Computed values

- TaAgNi2 (I4/mmm): MACE-MPA-0 (machine-learned potential) (remark: without LO-TO splitting) ω_max(Γ) 201 cm⁻¹
- CsCuAlF₆ (C2, No. 5): DFT (PBEsol) θD from the mean sound velocity 259.5 K
- TiCuZnGa (Pmmm, No. 47): HSE12s calculated energy band gap 0.00 eV
- Sr₂Zn₂Sb₂O (P6₃/mmc, No. 194): r²SCAN+D3(BJ)-ATM formation energy -1.32 eV/atom
- CuSnS3 (R-3), -2.25% uniaxial strain along [0001]: rVV10 near-Fermi-level density of states (DOS, window half-width ≈ 0.2 eV) 0.843 states/eV per atom, strain energy Es 1.035 meV per atom, uniaxial stress σ (positive in tension) -0.667 GPa
- Cu₂ZnSnSeTe₃ (Cm, No. 8), (001) biaxial strain, ε = +3%: HSEsol (remark: doubtful) calculated energy band gap 0.41 eV
- Zr4Cd (I4/mmm): MACE-MPA-0 (machine-learned potential) (remark: without LO-TO splitting) ω_max(Γ) 154 cm⁻¹
- ordered Cs₁.₅Rb₀.₅N₃I (P4, No. 75): DD-RSH-CAM calculated energy band gap 6.90 eV
- Cu₃SbS₄ (P-43m, No. 215): DFT (PBEsol) frequency of the lowest Γ-point optical mode (negative values denote imaginary frequencies) 73.60 cm⁻¹
- B2PAs (P-4m2), at 8 GPa: AM05 calculated min. direct gap 1.174 eV
- SrGe₂S₃ (P-3m1, No. 164): r2SCAN meta-GGA formation energy -0.85 eV/atom
- Hf₃V₂CN₄ (P3m1, No. 156): HLE17 magnetic moment per atom 0.30 μ_B/atom
- CaIrCoSi₂ (I-4m2, No. 119): DFT (PBEsol) (remark: without LO-TO splitting) ω_max(Γ) 428 cm⁻¹
- Hf2Pt2GaSb (I-42d): DFT (PBEsol) (remark: doubtful) static k value 20.8
- GaAl2P2As (I-4m2), +4.5% biaxial strain in the (001) plane, other dimensions held: PET-OMAD-S (machine-learned potential) strain energy Es 41.53 meV per atom, mean in-plane stress (negative in compression) 6.388 GPa
- TiTaMo₆ (Amm2, No. 38): HSE06 hybrid DFT θD from the mean sound velocity 403.4 K
- HfSnO₄ (Pmmm, No. 47): HSE06 hybrid DFT calculated min. direct gap 3.790 eV
- Mg2CdZn2Se5 (R3m), +1.5% biaxial strain in the (0001) plane: PBEsol+D3(BJ) strain energy Es 3.163 meV per atom, mean in-plane stress (negative in compression) 1.361 GPa
- ordered Sc₀.₅Ga₀.₅N (Amm2, No. 38): PBE0 calculated energy band gap 2.64 eV
- Y₆PdPtAg₄ (I4/mmm, No. 139): HISS calculated energy band gap 0.00 eV
- CsRbHgO₂ (I4mm, No. 107): HSE06 hybrid DFT calculated min. direct gap 3.548 eV
- NaAsSe₃ (C2/m, No. 12): PET-OMat-S (machine-learned potential) (remark: doubtful: it relaxed to a cell whose proportions differ from the given one's by over 8%) formation energy -0.36 eV/atom
- ScMnAsO (P4/nmm, No. 129), +1% (001) biaxial strain, out-of-plane dimension fixed: PBEsol+SOC near-Fermi-level density of states (DOS, window half-width ≈ 0.2 eV) 0.545 states/eV per atom, largest atomic spin magnetic moment 2.016 μ_B, maximum absolute m_orb over all atomic sites 0.032 μ_B
- InMnVBr₆ (P312, No. 149): DFT (PBEsol) compression modulus 18 GPa